First-principles data

[DFT-PBEsol] monoclinic Mg2Y3Lu in C2: electronic density of states near the Fermi level (within about 0.4 eV) = 1.272 states/eV per atom, excess enthalpy over a mechanical mixture of R32 MgY2 and R32 MgLu2 = -2.753 meV atom⁻¹
[DFT-r2SCAN] rhombohedral Zr4WC5 in R-3m: electronic density of states near the Fermi level (within about 0.4 eV) = 0.215 states/eV per atom
[PBE+D3(BJ)] trigonal SnPtSe4 in P-3m1, chlorine at the selenium position (next to 3 Sn), 1 in every 16 substituted: electronic density of states near the Fermi level (within about 0.4 eV) = 0.274 states/eV per atom
[DFT-PBE] delta-Pd2Al3 in P-3m1, zinc at the aluminum position (6-fold site), 1 in every 18 substituted: electronic density of states near the Fermi level (within about 0.4 eV) = 0.262 states/eV per atom
[DFT-PBE] cubic Cs2TaCl6 in Fm-3m (remark: doubtful: the average over energy may be far from the value at the Fermi level itself, and can even change the other way): electronic density of states near the Fermi level (within about 0.4 eV) = 0.563 states/eV per atom
[DFT-r2SCAN] covellite CuS in P63/mmc, arsenic at the sulfur position (4-fold site), 16.7% As doping: electronic density of states near the Fermi level (within about 0.4 eV) = 0.324 states/eV per atom
[DFT-PBE] Ti4Si3Ge in Fmmm, Al substituting for Si (next to 4 Si and 8 Ti), 16.7% Al: electronic density of states near the Fermi level (within about 0.4 eV) = 0.627 states/eV per atom
[DFT-PBEsol] In2AuSb3 in Cm, Ge substituting for In, 1 in 10: electronic density of states near the Fermi level (within about 0.4 eV) = 0.458 states/eV per atom
[DFT (LDA)] romarchite (SnO), indium at the tin position, 6.25% In doping: electronic density of states near the Fermi level (within about 0.4 eV) = 0.099 states/eV per atom
[WC] TaNbN2 in Imm2, B substituting for N (next to 4 Nb and 2 Ta), 25% B: electronic density of states near the Fermi level (within about 0.4 eV) = 0.545 states/eV per atom
[DFT (LDA)] MoSi7C8 in R3m, N substituting for C (site 5 of 8), 4.17% N: electronic density of states near the Fermi level (within about 0.4 eV) = 0.157 states/eV per atom
[DFT-PBE] TaPO in P21/c: electronic density of states near the Fermi level (within about 0.4 eV) = 0.351 states/eV per atom, G_Hill = 36.40 GPa, aggregate Young's modulus Y (VRH) = 101.0 GPa, Voigt-Reuss-Hill Poisson ratio ν_VRH = 0.388, aggregate compressional wave velocity V_P = 4.777 km s⁻¹, transverse elastic wave velocity in the polycrystal = 2.047 km s⁻¹
[DFT-PBEsol] L11 PtCu in R-3m, neutral copper on the platinum site, 32 atoms/cell: electronic density of states near the Fermi level (within about 0.4 eV) = 0.509 states/eV per atom
[PBEsol+D3] orthorhombic Si6C5Ge in Pmm2: electronic density of states near the Fermi level (within about 0.4 eV) = 0.082 states/eV per atom
[rVV10] TaWO4 in Cmmm, Br substituting for O (next to 2 Ta and 1 W), 25% Br: electronic density of states near the Fermi level (within about 0.4 eV) = 0.434 states/eV per atom
[DFT-PBE] Sn2GeSi in Pmm2, As substituting for Sn (next to 2 Ge and 2 Sn), 6.25% As (remark: doubtful): electronic density of states near the Fermi level (within about 0.4 eV) = 0.158 states/eV per atom
[DFT-r2SCAN] MnP-type PdGe, neutral germanium self-interstitial, 32 atoms/cell: electronic density of states near the Fermi level (within about 0.4 eV) = 0.297 states/eV per atom
[DFT-PBE] Si2GeSn in P3m1: electronic density of states near the Fermi level (within about 0.4 eV) = 0.090 states/eV per atom
[DFT-r2SCAN] hexagonal BaAlSi in P-6m2, gallium at the silicon position, 12.5% Ga doping: electronic density of states near the Fermi level (within about 0.4 eV) = 0.476 states/eV per atom
[DFT-PBEsol] trigonal Ti2HfCN2 in P3m1, niobium at the hafnium position, 1 in every 4 substituted: electronic density of states near the Fermi level (within about 0.4 eV) = 0.364 states/eV per atom
[vdW-DF-C09] cubic PtNiSi in F-43m, copper at the platinum position, 1 in every 8 substituted: electronic density of states near the Fermi level (within about 0.4 eV) = 0.475 states/eV per atom
[DFT-r2SCAN] D023 ZrAl3 in I4/mmm, mercury at the aluminum position (site 3 of 3), 4.17% Hg doping: electronic density of states near the Fermi level (within about 0.4 eV) = 0.251 states/eV per atom
[rev-vdW-DF2] trigonal NiZnSn2 in P-3m1, silver at the zinc position, doped with 25% silver and biaxially strained by -2% in the (0001) plane: electronic density of states near the Fermi level (within about 0.4 eV) = 0.410 states/eV per atom
[DFT-PBE] hexagonal WMo2VSe8 in P-6m2: electronic density of states near the Fermi level (within about 0.4 eV) = 0.151 states/eV per atom, spin polarization ratio near the Fermi energy = -25.10 %, highest spin moment of any atom = 1.138 μB